Computed values

When an O atom (neighbours Ga at 1.94 Å (which has 4 O), Zn at 2.06 Å (4 O), In at 2.20 Å (5 O), In at 2.40 Å (5 O); 2.63 Å from the defect) at an O vacancy (charge +2; the missing O was bonded to 3 In; nearest metals In at 2.2 Å, In at 2.5 Å, In at 3.1 Å, Ga at 3.5 Å and In at 3.5 Å) in In-Ga-Zn oxide (amorphous, 3:1:1 metal atomic ratio) (1 eV broadening, energy scale calibrated to ZnO's measured peak) is calculated with r2SCAN with half a core hole (remark: such values missed their lab check; a learned potential made the glass), the onset of the O K-edge absorption (where the cross-section reaches 0.25 Mb) is 531.06 eV, the centroid of the O K-edge absorption (over 528 to 548 eV) is 538.36 eV, the peak energy of the O K-edge absorption (1st of 2 peaks) is 534.1 eV and the peak energy of the O K-edge absorption (2nd of 2 peaks) is 538.3 eV.
We ran HSE06 hybrid DFT on the $\mathrm{Mg_{Si}}$-$\mathrm{Al_{Si}}$ associate in 4H-silicon carbide (P6$_{3}$mc, no. 186) (in its lowest form at each charge) (remark: the spin is unsure; not checked against measurements) and found that its relaxation volume (charge 0) is 11.1 Å³, its slope of the formation energy with tensile biaxial strain in the (001) plane (charge 0) is -296 meV/%, its slope of the formation energy with tensile strain under uniaxial stress along [100] (charge 0, minimum over orientations) is -120 meV/% and its slope of the formation energy with tensile strain under uniaxial stress along [100] (charge 0, maximum over orientations) is -111 meV/%.
When the reaction HBr(g) → Br(surface) + 1/2 H2(g) on Br-covered W(110) at a coverage of 4.7 Br atoms/nm², starting from the clean surface (0.85 nm² cell) is calculated with RPBE//r2SCAN+rVV10 (remark: r2SCAN+rVV10 missed its lab check), the mean reaction energy (from zero up to this coverage) is -1.64 eV.
We ran HSE06 hybrid DFT on H_i near the interfaces of HfO$_{2}$ with a SiO$_{2}$ interlayer on Si(110) (0.6 Å into the Si from interface 1, the upper (110) face of Si against SiO2, bonded to 1 Si at charge +1, bonded to 1 Si at charge -1) (remark: one site in one model; this method missed its lab check) and found that its isotropic Si-29 hyperfine coupling of the atom with the most spin (charge state 0) is -32.6 MHz.
When the band of the bend of OH bonded to Si (mixed with the Si-O stretch of OH bonded to Si; motion of the slab's own bonds; the lower in wavenumber of 2 such; one mode per cell) at the reacting site before the step O-H* + O-MoO2Cl* → (O)2MoO2* + HCl (earlier: MoO2Cl2 binds at O-H and loses Cl as HCl) on Si(100)-(2×1), with one OH and one H on each dimer, and every OH on the same side of the row (1.2 nm² cell) is calculated with rev-vdW-DF2 (remark: not checked against measurements), the infrared intensity (per cell, field normal to the surface) is 6.1 km/mol.
We ran LAK with a full core hole on r2SCAN geometries on an O atom (neighbours In at 2.06 Å (which has 5 O), In at 2.07 Å (5 O), In at 2.15 Å (6 O)) in In-Ga-Zn oxide (amorphous, 3:2:1 metal atomic ratio) (defect-free, quenched sample 8, 1 eV broadening, energy scale calibrated to ZnO's measured peak) (remark: not checked against measurements; a learned potential made the glass) and found that its peak cross-section of the O K-edge absorption (1st of 4 peaks) is 0.81 Mb, its peak cross-section of the O K-edge absorption (2nd of 4 peaks) is 0.78 Mb, its peak cross-section of the O K-edge absorption (3rd of 4 peaks) is 0.60 Mb and its peak cross-section of the O K-edge absorption (4th of 4 peaks) is 0.34 Mb.
We ran r2SCAN meta-GGA on an extra Pt atom in organosilicate glass (SiCOH) with CH2 as a quarter of its bridges (charge 0, mean over cells) (remark: the glass is a bond-switching model) and found that its Bader charge of Pt (at the start of migration) is -0.55 e, its net spin moment (at the start of migration) is 0.0 μB, its distance from Pt to its nearest atom (at the start of migration) is 2.00 Å and its strain energy of the glass (at the start of migration) is 3.95 eV.
We ran r2SCAN on HSE06 geometries on C on O's site next to Ca on Hf's site in monoclinic HfO2 (P21/c) (charge -1, spin 1/2, on the O site with 3 Hf at a mean 2.08 Å, about C1 symmetry, nucleus: O with 4 Hf at 2.11 to 2.23 Å, 2.69 Å from the atom with the most spin) and found that its quadrupole coupling eQVzz/h of ¹⁷O is -0.87 MHz and its net spin on the atom (in its Voronoi cell) is 0.014 electrons.
When the aqueous oxidation of the Si-Si bond of SiH3-SiH3 (a cluster model of silicon) by HO2⁻ (1 further explicit water, etchant at 1 mol/L, multistep oxidation) is calculated with PBE0-D3(BJ)/SMD//B3LYP-D4 (remark: this method missed its lab check; the change with temperature is unreliable; with so few waters the barrier may be far off), the log10 of the Eyring rate per bond in s⁻¹ (80 °C, 1 mol/L of etchant) is 7.3.
We ran optB88-vdW//rev-vdW-DF2 on the reaction cyclo[CCHCHCHCHCH]* → cyclo[CCCHCHCHCH]* + H* on Rh(100) (remark: the same calculation in rev-vdW-DF2 missed its lab check) and found that its activation barrier from the adsorbed reactant is 0.49 eV.
We ran a mean-field microkinetic model on rev-vdW-DF2 (worse than guessing on published processes) on thermal ALD of RuSi on Ru/Si-terminated CsCl-type RuSi(110) from Ru(Me-amd)2(CO)2, then Si3H8 (doses: 10 Pa for 2 s then 100 Pa for 10 s, with 5 s purges, Me-amd: N,N'-dimethylacetamidinate) (remark: this model missed its lab check; growth from the precursor alone may be false; the model has no sink for the precursor's carbon, so any that stays limits growth; saturation is unsure, as dense layers rebuild the surface; no growth of RuSi, with solid Si3N4 favoured; that may be false, as this functional puts deposition too far uphill; not yet steady) and found that its net Ru growth per cycle (300 °C) is 0.020 atoms/nm² and its net Si growth per cycle (300 °C) is 0.030 atoms/nm².
When the reaction AlH(hfac)* → Al(hfac)* + H* on Cu(111) (hfac: hexafluoroacetylacetonate) is calculated with optB88-vdW//rev-vdW-DF2 (remark: the same calculation in rev-vdW-DF2 missed its lab check), the activation barrier from the adsorbed reactant is 0.25 eV.
When top-layer HfSSe (S-Hf-Se from the bottom) over bottom-layer GaSe, AbbA BcA stacking (sites lettered from the bottom, anions in capitals, strained to a common lattice) is calculated with optB86b-vdW (remark: not checked against measurements), the valence band maximum relative to the vacuum above is -5.979 eV and the conduction band minimum relative to the vacuum above is -5.154 eV.
We ran LAK + defect scattering theory on the $\mathrm{V_{Al}}$-$\mathrm{C_{i}}$ associate in Al$_{6}$Re (Cmcm, no. 63) (vacancy on the 8g Al site) (remark: not checked against measurements; only the initial slope, as a whole at.% may add far less) and found that its residual resistivity in the dilute limit (averaged over directions) is 83.7 μΩ cm per at.%.
We ran LAK on r2SCAN geometries on an O atom (bonded to 2 In and 2 Zn; 3.32 Å from the defect) at interstitial H (charge +1; as a hydroxyl; nearest metals Zn at 2.3 Å, Zn at 2.5 Å, In at 2.8 Å, In at 2.8 Å and In at 3.0 Å) in non-crystalline In-Zn oxide of metal composition In:Zn = 1:3 (remark: such values missed their lab check; a learned potential made the glass; includes a lasting rearrangement of the glass) and found that its quadrupole coupling C_Q of ¹⁷O is 1.51 MHz.
We ran DFT (PBEsol) on the band of the bend of OH bonded to Si (mixed with the motion of the slab's own bonds; the lower in wavenumber of 2 such; one mode per cell) at the reacting site after the step O-HfBr3* + NH3 → O-HfBr2(NH2)* + HBr (earlier: HfBr4 binds at O-H and loses Br as HBr) on hydroxylated α-cristobalite SiO$_{2}$(101) (single silanols, 4.9 OH/nm²) (1.6 nm² cell) (remark: such values missed their lab check in r2SCAN+rVV10; another conformer than in r2SCAN+rVV10; the product may have lower forms; less sure, as it couples to atoms that were held) and found that its harmonic wavenumber is 865 cm-1.